Calculated properties

Ni4Si(110) slab in I4/m, #87, 3.8 Å film
functional: r²SCAN
remark: doubtful: the average over energy may be far from the value at the Fermi level itself, and can even change the other way
density of states within about 0.2 eV of the Fermi level: 1.892 states/eV per atom

HfAgCuIn, (110) slab, about 14 Å thick, with Pd for the outermost Ag
functional: PBEsol
density of states within about 0.2 eV of the Fermi level: 0.427 states/eV per atom

SrAg2GeSi in I4mm, #107
functional: r²SCAN+rVV10
density of states within about 0.2 eV of the Fermi level: 0.283 states/eV per atom

NiNb2S4Se2 in C2/m, sheet, 1 layer
functional: PBEsol
density of states within about 0.2 eV of the Fermi level: 0.191 states/eV per atom

Rh2PdSi2 in P4/mbm
functional: r²SCAN
density of states within about 0.2 eV of the Fermi level: 0.365 states/eV per atom

TaSn2(11-20) slab in P6222, #180, 8.9 Å film
functional: r²SCAN
density of states within about 0.2 eV of the Fermi level: 0.518 states/eV per atom

NpNi2Ge2 in I4/mmm, #139
functional: SOGGA
remark: not the ground state
density of states within about 0.2 eV of the Fermi level: 2.104 states/eV per atom
spin polarisation near the Fermi level: 58.05 %
largest spin moment on one atom: 3.482 μB

HfZrCS(11-20) slab in R3m, #160, 5.0 Å film
functional: r²SCAN+rVV10
density of states within about 0.2 eV of the Fermi level: 0.438 states/eV per atom

CaIn3Bi2(100) slab in C2/c, #15, 10.6 Å film
functional: r²SCAN+SOC
remark: doubtful
density of states within about 0.2 eV of the Fermi level: 0.409 states/eV per atom

Cu8Si(100) slab in I4/mmm, #139, 15.0 Å film
functional: HSE12
density of states within about 0.2 eV of the Fermi level: 0.213 states/eV per atom

MgZrRuRh in F-43m, (110) surface, 4.5 Å film
functional: r²SCAN
density of states within about 0.2 eV of the Fermi level: 0.995 states/eV per atom

ZrAg5 in C2/m, #12
functional: HSE06
density of states within about 0.2 eV of the Fermi level: 0.415 states/eV per atom

Nb4B2SnS(11-20) slab in P-6m2, #187, 6.6 Å film
functional: HSE06
density of states within about 0.2 eV of the Fermi level: 0.426 states/eV per atom

SrRhAuGa2(110) slab in P4/nmm, #129, 8.7 Å film
functional: HSE06
remark: doubtful
density of states within about 0.2 eV of the Fermi level: 0.314 states/eV per atom

Y2IrIn(110) slab in P4/mmm, #123, 12.1 Å film
functional: optB88-vdW
remark: doubtful
density of states within about 0.2 eV of the Fermi level: 0.630 states/eV per atom

Hf3Ge2(101) slab in P4/mbm, #127, 6.5 Å film
functional: HSE06
density of states within about 0.2 eV of the Fermi level: 0.697 states/eV per atom

V4Rh(010) slab in C2/m, #12, 4.1 Å film
functional: r²SCAN+SOC
density of states within about 0.2 eV of the Fermi level: 1.083 states/eV per atom

MoPt(101) slab in P4/mmm, #123, 9.0 Å film
functional: PBEsol
density of states within about 0.2 eV of the Fermi level: 0.994 states/eV per atom

Au4Ag3In2, (001) film, about 8 Å thick (on the ordered crystal's own axes), with Sn for the outermost Ag
functional: HSE06
density of states within about 0.2 eV of the Fermi level: 0.261 states/eV per atom

HoCuAs2 in P4/nmm, #129
functional: HSE12s
density of states within about 0.2 eV of the Fermi level: 0.176 states/eV per atom
spin polarisation near the Fermi level: 5.22 %
largest spin moment on one atom: 4.036 μB

Hf3Te2 in I4/mmm, sheet, 3 layers
functional: HISS
density of states within about 0.2 eV of the Fermi level: 0.275 states/eV per atom

CaZn4Al2 in I4/mmm, (101) surface, 8.2 Å film
functional: optB86b-vdW
remark: doubtful
density of states within about 0.2 eV of the Fermi level: 0.426 states/eV per atom

La2Pd6Al(0001) slab in R-3m, #166, 5.8 Å film
functional: PBEsol
density of states within about 0.2 eV of the Fermi level: 0.461 states/eV per atom

ordered Hf0.2Zr0.8C(110) slab in I4/mmm, #139, 7.0 Å film
functional: r²SCAN
density of states within about 0.2 eV of the Fermi level: 0.138 states/eV per atom